* SrPd4P2 (P42/mnm, #136): r2SCAN meta-GGA ratio of absorption cross-section to particle volume for a small sphere suspended in water at wavelengths of 400 to 700 nm 23 μm²/μm³, ratio of absorption cross-section to particle volume for a small sphere suspended in water at wavelengths of 700 to 1350 nm 6.4 μm²/μm³
* Pd2RhTe6 (C2/m, #12): r2SCAN+rVV10 ratio of absorption cross-section to particle volume for a small sphere suspended in water at wavelengths of 400 to 700 nm 15 μm²/μm³, ratio of absorption cross-section to particle volume for a small sphere suspended in water at wavelengths of 700 to 1350 nm 4.2 μm²/μm³
* Pd2TaGa (P4/mmm): r2SCAN meta-GGA ratio of absorption cross-section to particle volume for a small sphere suspended in water at wavelengths of 400 to 700 nm 20 μm²/μm³, ratio of absorption cross-section to particle volume for a small sphere suspended in water at wavelengths of 700 to 1350 nm 5.5 μm²/μm³
* Ca2Au9Zn3 (C222, #21): r2SCAN meta-GGA ratio of absorption cross-section to particle volume for a small sphere suspended in water at wavelengths of 400 to 700 nm 23 μm²/μm³, ratio of absorption cross-section to particle volume for a small sphere suspended in water at wavelengths of 700 to 1350 nm 4.1 μm²/μm³
* Au6Zn2In (C2/m, #12): r2SCAN meta-GGA ratio of absorption cross-section to particle volume for a small sphere suspended in water at wavelengths of 400 to 700 nm 17 μm²/μm³, ratio of absorption cross-section to particle volume for a small sphere suspended in water at wavelengths of 700 to 1350 nm 2.7 μm²/μm³
* Sr2NiRhSn4 (Amm2, #38): r2SCAN meta-GGA ratio of absorption cross-section to particle volume for a small sphere suspended in water at wavelengths of 400 to 700 nm 17 μm²/μm³, ratio of absorption cross-section to particle volume for a small sphere suspended in water at wavelengths of 700 to 1350 nm 9.0 μm²/μm³
* LaYAg4 (Cmmm, #65): r2SCAN meta-GGA ratio of absorption cross-section to particle volume for a small sphere suspended in water at wavelengths of 400 to 700 nm 23 μm²/μm³, ratio of absorption cross-section to particle volume for a small sphere suspended in water at wavelengths of 700 to 1350 nm 6.1 μm²/μm³
* Sr2PtGeN (P21/m, #11): r2SCAN meta-GGA ratio of absorption cross-section to particle volume for a small sphere suspended in water at wavelengths of 400 to 700 nm 22 μm²/μm³, ratio of absorption cross-section to particle volume for a small sphere suspended in water at wavelengths of 700 to 1350 nm 9.3 μm²/μm³